[DFT (r2SCAN)] RbNaBe2F6 [P21]: density = 2.70 g/cm³, energy above competing phases = 23 meV/atom, cohesive energy = 4.80 eV/atom
[r2SCAN+rVV10] LiEuCl3 [Cmcm]: calculated least direct gap = 0.97 eV